Simulation summary

LDA predicts that rock-salt YSb in Fm-3m (on the lattice of USb) has a density of states N(E) averaged over approximately E<sub>F</sub> ± 0.2 eV of 0.148 states/eV per atom.
PBEsol predicts that TiPdS2 in P-6m2 has a second-order elastic constant C<sub>13</sub> of 71.42 GPa, a second-order elastic constant C<sub>33</sub> of 427.4 GPa, a second-order elastic constant C<sub>44</sub> of 15.73 GPa, a polycrystalline Poisson's ratio ν (Hill average) of 0.343, an aggregate compressional wave velocity V<sub>P</sub> of 5.340 km/s and a shear sound speed (polycrystalline) of 2.609 km/s.